{"compound": "tetragonal Ca1 Mg1 Y2", "space_group": "P4mm, No. 99", "system": "tungsten on the calcium site (W_Ca), 1 out of 8", "method": "optB86b-vdW", "remark": "doubtful: it includes the strain energy of another functional's geometry", "substitutional energy [eV]": 2.73}
{"compound": "L12 Pt3Ag", "space_group": "Pm-3m", "system": "Y substituting for Ag, 25% Y", "method": "SCAN", "density of states within about 0.4 eV of the Fermi energy [states/eV per atom]": 0.759}
{"compound": "SrPd4Ag", "space_group": "F-43m", "system": "Cd substituting for Ag, 25% Cd", "method": "DFT (r2SCAN)", "density of states within about 0.4 eV of the Fermi energy [states/eV per atom]": 0.584}
{"compound": "Mg4BeZnS4Se2", "space_group": "Amm2", "method": "PET-OMat-S+D3(BJ) (machine-learned potential)", "remark": "doubtful: the cell and its end members may not have kept one structure", "Mg2ZnS2Se–Mg2BeS2Se mixing energy (I4mm endmembers as reference) [meV per atom]": 2.418}
{"compound": "H3CdSI3", "space_group": "P1", "system": "sheet, 2 layers", "method": "GAM", "orientationally averaged effective hole mass (harmonic average) [m0]": 1.353}
{"compound": "Ta5Se2", "space_group": "I4/mmm", "method": "r²SCAN+D3(BJ)", "calculated band gap E_g [eV]": 0.00}
{"compound": "tetragonal Ba4 Mg5 Y1", "space_group": "P4/mmm, No. 123", "method": "DFT (r2SCAN)", "volume per atom [Å^3/atom]": 38.4}
{"compound": "tetragonal Ca1 In7 Pd2", "space_group": "I4/mmm, No. 139", "system": "neutral indium vacancy (V_In) (10-fold site), 30-atom simulation cell", "method": "DFT (r2SCAN)", "density of states within about 0.4 eV of the Fermi energy [states/eV per atom]": 0.405}
{"compound": "La6RhCo", "space_group": "R-3", "method": "DFT-PBEsol", "bulk modulus K [GPa]": 36}
{"compound": "monoclinic S3 Sb1 Sc4 Te1", "space_group": "Cm, No. 8", "method": "PET-OMat-S (machine-learned potential)", "G_Hill [GPa]": 37.36, "aggregate Young's modulus Y (VRH) [GPa]": 92.91, "maximum zone-centre phonon frequency ω_max of the modelled cell [cm^-1]": 289.8, "Sc4SbTe4–Sc4SbS4 mixing energy (C2/m endmembers as reference) [meV per atom]": 8.693, "VRH Poisson's ratio": 0.243, "longitudinal sound velocity v_l (polycrystalline) [km/s]": 5.112}
{"compound": "cubic Po1 Ra1", "space_group": "Fm-3m, No. 225", "system": "lead on the radium site (Pb_Ra), 1 out of 16", "method": "DFT-PBEsol", "calculated widest band gap in the vicinity of the Fermi level [eV]": 1.587, "calculated electronic gap between occupied and empty levels [eV]": 1.587}
{"compound": "tetragonal Bi1 La14 Mg1", "space_group": "P4/mmm, No. 123", "system": "neutral lanthanum vacancy (V_La) (site 3 of 5), 32-atom simulation cell", "method": "HSE12", "density of states within about 0.4 eV of the Fermi energy [states/eV per atom]": 1.071}
{"compound": "Sn2Ge11Si3", "space_group": "Pm", "system": "Al substituting for Ge (site 7 of 11), 1 in 22", "method": "TM", "calculated electronic gap between occupied and empty levels [eV]": 0.000}
{"compound": "trigonal Ag1 Pt2", "space_group": "P3, No. 143", "system": "cobalt on the platinum site (Co_Pt) (site 1 of 4), 1 out of 24", "method": "PET-OMat-S (machine-learned potential)", "substitutional energy [eV]": 0.44}
{"compound": "tetragonal Au8 Cr1", "space_group": "I4/mmm, No. 139", "method": "PET-OMat-S (machine-learned potential)", "bulk modulus K [GPa]": 126}
{"compound": "tetragonal Cd1 Mg1 O4 Zn2", "space_group": "I-4, No. 82", "system": "phosphorus on the oxygen site (P_O), 1 out of 16", "method": "DFT (r2SCAN)", "remark": "doubtful", "net μ_spin per cell [μB]": 0.333, "largest local spin magnetic moment μ_spin [μB]": 0.121}
{"compound": "Rb2SiAs2", "space_group": "Ibam", "system": "neutral Si interstitial, 30-atom cell, from the pure elements", "method": "DFT (r2SCAN)", "E_form [eV]": 1.95}
{"compound": "hexagonal Au2 In3 Pt1 Y3(10-10) surface", "space_group": "P-62m, No. 189", "system": "thickness t = 6.6 Å", "method": "DFT-PBEsol", "surface energy σ [J/m²]": 1.47}
{"compound": "Co2AlSi2", "space_group": "P-3m1", "system": "Sb substituting for Co, 1 in 12", "method": "HISS", "density of states within about 0.4 eV of the Fermi energy [states/eV per atom]": 0.153}
{"compound": "CaCo2As2", "space_group": "I4/mmm", "method": "vdW-DF-cx", "net magnetization [μ_B/atom]": 0.24}
{"compound": "monoclinic Ge1 Se6 Sn2", "space_group": "C2/m, No. 12", "system": "ultrathin sheet, 1-layer", "method": "r²SCAN+D3(BJ)", "EA [eV]": 5.46}
{"compound": "rhombohedral Al3 Ir1 Mg2", "space_group": "R-3m, No. 166", "system": "gold on the iridium site (Au_Ir), 1 out of 8", "method": "DFT-PBEsol", "substitutional energy [eV]": 1.10}
{"compound": "tetragonal Pd7 W1", "space_group": "I4/mmm, No. 139", "system": "gold on the palladium site (Au_Pd) (next to 8 Pd and 4 W), 1 out of 28", "method": "DFT-PBEsol", "remark": "doubtful: it relaxed to a cell whose proportions differ from the given one's by over 8%", "density of states within about 0.4 eV of the Fermi energy [states/eV per atom]": 0.856}
{"compound": "orthorhombic Au8 Cu1 In2", "space_group": "Immm, No. 71", "system": "neutral gold on the indium site (Au_In), supercell size: 33 atoms, reference: pure elements", "method": "PET-OMAD-S (machine-learned potential)", "E_form [eV]": 0.62}
{"compound": "trigonal Cd2 Se1 Te2 Zn1", "space_group": "P3m1, No. 156", "system": "antimony on the tellurium site (Sb_Te) (site 3 of 4), 1 out of 16", "method": "DFT (r2SCAN)", "remark": "doubtful: the moment doesn't fit the electron count, so bands are partly filled on this k-mesh", "net μ_spin per cell [μB]": 0.556, "largest local spin magnetic moment μ_spin [μB]": 0.150}
{"compound": "rhombohedral C7 Ti1 Zr6", "space_group": "R-3m, No. 166", "system": "neutral nitrogen interstitial defect (N_i), supercell size: 42 atoms, reference: pure elements", "method": "SG4", "remark": "doubtful: it includes the strain energy of another functional's geometry", "E_form [eV]": 1.50}
{"compound": "monoclinic ordered GaSe0.75S0.25", "space_group": "Cm, No. 8", "system": "ultrathin sheet, 1-layer", "method": "r²SCAN+D3(BJ)", "remark": "doubtful", "E_vac − E_VBM [eV]": 6.18}
{"compound": "Pt4Ag2Se5S", "space_group": "Cm", "method": "DFT-PBEsol", "S-wave velocity of the polycrystalline material [km/s]": 1.507, "elastic Debye temperature θ_D [K]": 187.0}
{"compound": "MnPd4Cu2Ni2", "space_group": "Imm2", "method": "MACE-MPA-0 (machine-learned potential)", "volume per atom [Å^3/atom]": 13.6}
{"compound": "Ag3Hg2In3Te8", "space_group": "P-4", "method": "DFT (r2SCAN)", "volume per atom [Å^3/atom]": 34.4}
{"compound": "stannite Cu2ZnGeS4", "system": "iridium on the copper site (Ir_Cu), 1 out of 8", "method": "AM05", "remark": "doubtful: the moment doesn't fit the electron count, so bands are partly filled on this k-mesh", "net μ_spin per cell [μB]": 0.678, "largest local spin magnetic moment μ_spin [μB]": 0.333}
{"compound": "tetragonal Nb1 Pd6 Sc1", "space_group": "P4/mmm, No. 123", "method": "SCAN", "density of states within about 0.4 eV of the Fermi energy [states/eV per atom]": 0.420}